Calculated properties

ωB97M-V//PBE0-D3(BJ) run on gaseous Ta(NMe2) finished: ground-spin-state multiplicity = 3
transition-state theory on HSE06-D3(BJ)//r2SCAN+rVV10 run on amorphous TiO2 with 4.1 OH per nm², reaction [C5H13O2Si]* + Ru(tmm)(CO)3 → [C5H13O2Si]Ru(tmm)(CO)2* + CO (Ru(tmm)(CO)3 = tricarbonyl(trimethylenemethane)ruthenium) at a full inhibitor layer of trimethoxy(propyl)silane (bound by Si(nPr)(OMe)3 + H* → SiC5H13O2* + CH4O; 2.0 per nm²), 1.46 nm² cell, gas at 10 Pa (remark: not checked against measurements; an unconfirmed saddle; one patch of a glass that a learned potential made; with estimated vibrations) finished: log10(r_net / s⁻¹) per site at 150 °C, competing reactions neglected = -14.2, log10(r_net / s⁻¹) per site at 250 °C, competing reactions neglected = -11.7, log10(r_net / s⁻¹) per site at 350 °C, competing reactions neglected = -9.9
r2SCAN+rVV10 run on H-covered 4H-SiC(0001), neutral N atom on Si's site, 0.98 nm² cell (remark: includes a rearrangement of the surface; the dopant has lost some of that site's bonds) finished: mean length of the N atom's bonds to the host (in the top atomic layer) = 1.53 Å, mean length of the N atom's bonds to the host (in the third atomic layer) = 1.56 Å
PBE0-D3(BJ) on r2SCAN+rVV10 geometries run on amorphous phase of ZrO2, one Ar atom, lowest-energy interstitial site of one cell, centre 2.31 Å from the nearest pristine host atom, shortest contact with the host Ar···O 2.50 Å (remark: not checked against measurements; a learned potential made the glass; bonds of the glass change) finished: solution energy (relative to the free gas, negative if bound) = 1.28 eV
LAK on r2SCAN geometries run on amorphous In-Ga-Zn-O (In:Ga:Zn = 1:1:2), O atom (bonded to 1 Ga and 2 Zn; to 1 In, 1 Ga and 2 Zn without the defect; 2.75 Å from the defect) at interstitial H (charge -1; as H on metal; nearest metals Zn at 1.7 Å, In at 1.9 Å, Zn at 2.7 Å, Ga at 2.9 Å and Zn at 3.4 Å) (remark: such values missed their lab check; a learned potential made the glass; usually not the lowest form at this charge; includes a lasting rearrangement of the glass) finished: ¹⁷O quadrupole coupling C_Q (eQV_zz/h) = -2.68 MHz
PBE0-D3(BJ)//ωB97X-D3(BJ) run on the gas-phase dissociative electron attachment e⁻ + HOBr → OH + Br⁻ (remark: not checked against measurements) finished: 0 K thermochemical threshold energy = -1.22 eV
HSE06 (partly with r2SCAN force constants) + T-matrix and Boltzmann transport run on cassiterite (SnO2), Nb-on-Sn substitution, q = +1, n_def = 1 × 10²⁰ cm⁻³, no scattering by free carriers (remark: the same calculation in r2SCAN missed its lab check on dopants that give free carriers; the defect's scattering is probably a little low; the change in the bonds probably reaches beyond the atoms calculated) finished: κ_lat perpendicular to c at 300 K = 35.8 W/mK, lattice contribution to the thermal conductivity in the c direction at 300 K = 52.5 W/mK
harmonic transition-state theory on RPBE//rev-vdW-DF2 run on scission of TiF4* into TiF3* and F* on γ-TiAl(110) terminated by Al finished: log10 k_f(200 °C) in s⁻¹ = 3.0, log10 k_f(300 °C) in s⁻¹ = 4.8, log10 k_f(400 °C) in s⁻¹ = 6.1, log10 of the reaction probability per incident gas molecule at 300 °C = -0.5
RPBE + Boltzmann transport with electron-phonon scattering run on L21 ScNi2In (remark: the same calculation in r2SCAN missed its lab check) finished: ρ_ph(295 K) = 15.1 μΩ-cm, carrier mean free path of the electrons at 295 K, as the ρλ product over the electron-phonon resistivity = 6.27 nm
HSE06 on r2SCAN+rVV10 geometries run on a free-standing (100) film of 8 cation layers cut from tetragonal (P42/nmc) HfO2, indexed on a 3.6 × 3.6 × 5.2 Å cell, with 1 × (3 O replaced by 2 N) on each face per 37 Å² cell (remark: this method missed its lab check; it may have no barrier to the lower form; only metastable; the k-mesh can miss a band edge) finished: ionisation potential from the bulk valence band maximum averaged over the two faces = 7.06 eV
r2SCAN+rVV10 run on Ti(OiPr)4 adsorbed on Ru(0001), with a full layer of H in fcc hollows, coverage 0.63 × 10¹⁴ cm⁻², molecular state finished: smallest interatomic distance between non-bonded adsorbate H and surface Ru atoms = 2.83 angstrom, maximum change in Ti–O bond length upon adsorption = -0.028 angstrom
RPBE at r2SCAN's lattice run on diamond cubic Si (Fd-3m), Bi on Si's site next to interstitial Si, charge 0, Cs symmetry (remark: further local modes may be missing) finished: length of the defect's shortest silicon–silicon bond in a supercell of 64 sites with one k-point = 2.279 angstrom
B2GP-PLYP-D3(BJ)//ωB97X-D3(BJ) run on the gas-phase dissociative ionization e⁻ + TeO2F → TeOF + O⁺ + 2 e⁻ (remark: not checked against measurements) finished: 0 K thermochemical threshold energy = 16.04 eV
RPBE at r2SCAN's lattice run on wurtzite AlN (P63mc, no. 186), defect pair of a B-on-Al substitution and an O-on-N substitution, charge +1, Cs symmetry, local vibrational mode: the highest of 2 finished: ν_harm = 968 1/cm
r2SCAN ΔSCF run on a-InGaZnO4 model prepared by cooling at 3 K/ps, Ga atom (neighbours O at 1.91, 1.92, 2.01 and 2.03 Å; H at 1.61 Å; nearest metal Ga at 2.93 Å; 1.61 Å from the defect) at an O vacancy holding two H (charge +2; as one H on metal and a hydroxyl; the missing O was bonded to 3 Ga; nearest metals Ga at 1.6 Å, Ga at 2.1 Å, Ga at 2.7 Å, Ga at 2.9 Å and In at 3.4 Å) (remark: not checked against measurements; a learned potential made the glass; includes a lasting rearrangement of the glass; without the cell's charged background, about 0.2 eV higher per unit of positive charge) finished: Ga 2p core-level shift (CLS) from the mean Ga binding energy in the pristine film = 0.10 eV
DD-PBE0 on HSE06 geometries run on beta-Si3N4, defect pair of an O-on-N substitution and a N-site vacancy, charge +1, spin 1/2, on the N site with 3 Si at a mean 1.73 Å and the N site with 3 Si at a mean 1.74 Å, about Cs symmetry, nucleus: O with 2 Si at 1.68 Å, part of the defect, 2.38 Å from the atom with the most spin (remark: this charge is never the stable one) finished: Fermi contact hyperfine coupling a_iso of ¹⁷O = -37.5 MHz, ¹⁷O anisotropic HFCC A_aniso (A∥ = A_iso + 2A_aniso) = -4.05 MHz, electric quadrupole interaction constant eQV_zz/h of O-17 = 5.13 MHz, N↑ − N↓ in the atom's Voronoi cell = 0.037 electrons
ωB97M-V//ωB97X-D3(BJ) run on gas-phase dissociative electron attachment e⁻ + CuCl(PMe3) → Cu(PMe3) + Cl⁻ (remark: not checked against measurements) finished: 0 K thermochemical threshold energy = 1.61 eV
ωB97M-V//ωB97X-D3(BJ) run on gas-phase insertion pathway from SnCl4 + SiF2 to Sn(SiClF2)Cl3 finished: enthalpy of reaction at 298 K = -159.9 kJ mol⁻¹, reaction free energy ΔG at 100 °C and 1 bar = -103.0 kJ mol⁻¹, reaction free energy ΔG at 200 °C and 1 bar = -86.9 kJ mol⁻¹, reaction free energy ΔG at 300 °C and 1 bar = -70.8 kJ mol⁻¹, reaction free energy ΔG at 400 °C and 1 bar = -54.7 kJ mol⁻¹
r2SCAN+rVV10//rev-vdW-DF2 run on WHF5 adsorbed on the W (110) facet (remark: the same calculation in rev-vdW-DF2 missed its lab check; some starts fell apart, so it may be short-lived) finished: formation energy with W(s), HF(g) and H2(g) as reference states = -5.01 eV
r2SCAN run on Ru2Al3 (I4/mmm, no. 139), one N atom captured by the Ru monovacancy (remark: not checked against measurements) finished: log10 of the vacancy concentration per host atom required to trap 50% of the N at 100 °C = -15.5, log10 of the vacancy concentration per host atom required to trap 50% of the N at 400 °C = -8.8, log10 of the vacancy concentration per host atom required to trap 50% of the N at 800 °C = -5.7
HSE06 run on wurtzite GaN, defect pair of a Si-on-Ga substitution and a N-site vacancy, total magnetization (μB): 1 for q = +3, 0 for q = +2, metastable minimum for q = +2 (remark: one charge is never the lowest (negative U); the pair isn't bound at some charges; from an extrapolated curve; such barriers missed their lab check, and real ones can be far lower) finished: E_b,n (classical, CC diagram, q = +3 before capture) = 0.95 eV
PBE0-D3(BJ) on r2SCAN+rVV10 geometries run on amorphous SiO2 of ordinary density, built by bond switching, one Ar atom, at one cell's bottleneck, in a ring of 7 Si and 7 O atoms, centred 2.33 Å from the nearest atom of the undisturbed glass, closest contact Ar to O 2.62 Å (remark: the same calculation in r2SCAN+rVV10 missed its lab check on average over such films; the glass is a bond-switching model) finished: permeation barrier (highest point on the lowest-barrier path through the glass, relative to the free gas) = 1.03 eV, diffusion activation energy E_D (maximum along the most favourable pathway through the glass, measured from the most stable site) = 1.15 eV
r2SCAN run on amorphous In-Zn oxide (In:Zn = 1:1), O atom (bonded to 2 In and 2 Zn; 3.38 Å from the defect) at an O vacancy (charge +2; the missing O was bonded to 2 In and 1 Zn; nearest metals In at 2.1 Å, Zn at 2.2 Å, In at 2.3 Å, Zn at 2.9 Å and In at 2.9 Å) (remark: such values missed their lab check; a learned potential made the glass; the sign means little, as η is near 1) finished: ¹⁷O quadrupole coupling C_Q (eQV_zz/h) = 1.97 MHz, EFG tensor asymmetry = 0.99
HSE06 run on tungstenite (WS2) (P63/mmc, no. 194), Ce-on-W substitution (remark: not checked against measurements) finished: lowest charge state that is stable = -2 e
r2SCAN+rVV10 run on 4H polytype of CaGeO3, at zero stress (remark: not checked against measurements; the 4H hexagonal cell's phonons weren't tested) finished: total energy with respect to the perovskite phase = 335.3 meV per formula unit
r2SCAN+rVV10 run on clean (001) surface of silicon with 2×1 periodicity, reaction Ge2H6(g) → Ge2H5* + H* (dissociative adsorption; Ge2H5 goes to the Ge atom and H to the Si atom) at the two atoms of one dimer (bare Si and bare Ge), surface cell area 2.36 nm² finished: d(Ge–Ge) at the TS (bond formed) = 2.99 angstrom, TS distance between the H and Si atoms that become bonded = 1.57 angstrom, TS bond length of the Ge–H bond that is cleaved = 1.91 angstrom, lower bound on the imaginary frequency of the transition state = 150 1/cm
r2SCAN+rVV10 run on amorphous Al2O3 with 7.2 OH/nm², reaction C6H5O* + H* → phenol at a full inhibitor layer of phenol (bound by phenol + OH* → C6H5O* + H2O; 3.6 per nm²), 1.11 nm² surface unit cell (remark: one patch of a glass that a learned potential made; the slab has a lower form) finished: Bader partial charge on the reacting Al atom in the transition-state structure = 2.59 e, Bader partial charge on the reacting H atom in the transition-state structure = 0.63 e
r2SCAN-D4/SMD//B3LYP-D4 run on Si–Sn bond oxidation in SiF3-SnH3 (SiGeSn cluster model) by aqueous H2O2, with 3 extra water molecules treated explicitly, 1 mol L⁻¹ etchant, oxidation via a multistep mechanism (remark: this method missed its lab check) finished: free energy of the pre-reaction complex with respect to the isolated reactants at 25 °C = 24.1 kJ mol⁻¹, G_rel of the Si–O bond-forming, H-transfer transition state TS1 (25 °C, zero at separated reactants) = 23.0 kJ mol⁻¹, ΔG_IM relative to the sum of the isolated reactants (adduct intermediate, T = 25 °C) = 11.7 kJ mol⁻¹, relative Gibbs energy of TS2 at 25 °C (forming Sn–O, breaking Si–Sn and O–O, transferring H, separated reactants = 0) = 57.3 kJ mol⁻¹, Gibbs energy ΔG of the post-reactive complex relative to the reactants at infinite separation (25 °C) = -464.0 kJ mol⁻¹
r2SCAN on r2SCAN+rVV10 geometries run on a-Si:H supercell of composition H12Si108 (hydrogen atomic fraction 10%), reaction Si-Si + H2O → Si-OH + H-Si of one molecule with one Si-Si bond, lowest-lying among such bonds considered (remark: the same calculation in r2SCAN+rVV10 missed its lab check on reaction energies; a learned potential made the glass; some cells of the glass have a lower form; includes a settling of the glass itself) finished: reaction energy relative to the gas-phase molecule and the pristine glass (negative = exothermic) = -1.84 eV
rev-vdW-DF2 run on one Ti atom on a free-standing pristine TaS2 monolayer with the trigonal prismatic 1H structure, where the adatom comes to rest finished: Q_B(Ti) = 1.35 e, local magnetic moment on the Ti atom from Hirshfeld partitioning = 0.00 μB, total spin magnetic moment = 0 μB, minimum Ti–S distance = 2.23 angstrom, minimum Ti–Ta distance = 2.97 angstrom
CCSD(T)//ωB97X-D3(BJ) run on gaseous IrOBr3, name: tribromooxoiridium (remark: not checked against measurements; spin-contaminated) finished: adiabatic electron affinity (AEA) = 3.50 eV, vertical detachment energy (VDE) of the anion = 4.26 eV
ωB97M-V//ωB97X-D3(BJ) run on the gas-phase dissociation ZnMeBr⁺ → ZnBr + CH3⁺ (remark: not checked against measurements) finished: dissociation energy D_0 = 2.76 eV